First-principles data

crystal	functional	result
Σ11(113) grain boundary in Cu with C for its roomy atom and C for its tight atom, in a 4-fold cell	PET-MAD (a learned potential)	segregation energy per defect 0.558 eV; boundary energy 0.765 J/m²; excess volume 0.572 Å
(10-13) grain boundary of ruthenium whose interstitial holes 1 and 3 are both filled by C	PET-MAD (a learned potential)	segregation energy per defect -0.614 eV; boundary energy -0.26 J/m²; excess volume 0.498 Å
Σ3(111) grain boundary in Mo with O at interstitial site 1	PET-MAD (a learned potential)	segregation energy per defect -2.36 eV; boundary energy -0.399 J/m²; excess volume 0.385 Å
O-doped Ru (20-21) GB (interstitial site 1)	r2SCAN (VASP, on a learned potential's structure, coarse mesh)	segregation energy per defect -1.04 eV; boundary energy 0.299 J/m²
C-doped Mo Σ13(320) grain boundary (configuration 2, dopants at both interstitial sites 1 and 2)	PET-MAD (a learned potential)	segregation energy per defect -2.16 eV; boundary energy 0.0273 J/m²; excess volume 0.332 Å
Ru (20-23) GB with C (site 2) and S (site 3) interstitials and S substituting for Ru at the tight site	r2SCAN meta-GGA	segregation energy per defect -1.18 eV; boundary energy -0.113 J/m²; excess volume 1.21 Å; specific resistance 1.247 fΩ m²
a Σ11(113) grain boundary in Co with N in hole 1, in a 2-fold cell	r2SCAN (our DFT code)	segregation energy per defect -0.555 eV; boundary energy 0.133 J/m²
a (10-13) grain boundary in Ru with S for its roomy atom and S for its tight atom	PET-MAD (a learned potential)	segregation energy per defect -0.698 eV; boundary energy -0.38 J/m²; excess volume 1.09 Å
Σ9(114) boundary in copper with sulfur substituting for the host atom at the large-volume site	LDA (Quantum ESPRESSO, on a learned potential's structure)	segregation energy per defect -0.178 eV; boundary energy 0.704 J/m²
Σ27(115) CSL boundary in copper with its spacious host-atom site left vacant	r2SCAN (our DFT code, relaxing)	segregation energy per defect -0.163 eV; excess volume 1.01 Å; specific resistance 0.4172 fΩ m²
Σ11(113) Rh GB with S inserted interstitially at position 2	PET-MAD (a learned potential)	segregation energy per defect -0.836 eV; boundary energy -0.688 J/m²; excess volume 1.15 Å
Σ17(334) molybdenum grain boundary with the atom at its large-volume site removed	PET-MAD (a learned potential)	segregation energy per defect -2.60 eV; boundary energy 1.82 J/m²; excess volume 0.191 Å
(20-21) grain boundary in Ru with a vacancy at the expanded site	PET-MAD (a learned potential)	segregation energy per defect -0.206 eV; excess volume 0.643 Å
a Σ17(530) grain boundary in W, second form, with B in hole 1 and C in hole 2	PET-MAD (a learned potential)	segregation energy per defect -3.42 eV; boundary energy -1.17 J/m²; excess volume 0.485 Å
Σ = 3 (111) boundary in iridium with one S_Ir per 2× cell at the site of large free volume	PET-MAD (a learned potential)	segregation energy per defect -1.21 eV; excess volume 1.19 Å
a Σ9(114) grain boundary in Mo with S in hole 1 and C in hole 2 and S for its tight atom	PET-MAD (a learned potential)	segregation energy per defect -1.84 eV; excess volume 1.82 Å
Ru GB (11-23) with interstitial impurities (O at site 1, C at site 2)	PET-MAD (a learned potential)	segregation energy per defect -1.42 eV; boundary energy -0.0227 J/m²; excess volume 0.532 Å
F-doped Ru (10-15) GB (interstitial site 2)	PET-MAD (a learned potential)	segregation energy per defect -2.12 eV; boundary energy 0.648 J/m²; excess volume 0.490 Å
a Σ5(310) grain boundary in Mo with P in hole 1 and Cl for its roomy atom	r2SCAN meta-GGA	segregation energy per defect -1.96 eV; boundary energy -2.16 J/m²; excess volume 1.90 Å; specific resistance 1.309 fΩ m²
a Σ5(310) grain boundary in Mo with P in hole 1	r2SCAN meta-GGA	segregation energy per defect -2.41 eV; excess volume 0.761 Å; specific resistance 1.195 fΩ m²
Σ13(320) boundary of Mo with S segregated to the compact substitutional site	r2SCAN meta-GGA	segregation energy per defect -2.46 eV; excess volume 0.464 Å; specific resistance 0.8466 fΩ m²
Σ3(111) grain boundary in Ir with B at interstitial site 1	r2SCAN meta-GGA	segregation energy per defect -0.863 eV; boundary energy -1.98 J/m²; excess volume 1.06 Å
a Σ13(510) grain boundary in Cu with C in hole 3 and its roomy atom taken out and S for its tight atom	PET-MAD (a learned potential)	segregation energy per defect -0.436 eV; boundary energy 0.869 J/m²; excess volume 1.06 Å
Σ11(113) Co GB with P inserted interstitially at position 1	PET-OMATPES (a learned potential)	segregation energy per defect -0.289 eV; boundary energy 0.129 J/m²; excess volume 1.04 Å
(20-21) GB in Ru with S occupying interstitial site 1 and O substituting for Ru at the expanded site	r2SCAN meta-GGA	segregation energy per defect -1.67 eV; boundary energy -1.21 J/m²; excess volume 1.03 Å; specific resistance 0.9245 fΩ m²
W Σ5(310) grain boundary with O at interstitial site 1	r2SCAN meta-GGA	segregation energy per defect -3.58 eV; boundary energy -1.22 J/m²; excess volume 0.582 Å; specific resistance 2.319 fΩ m²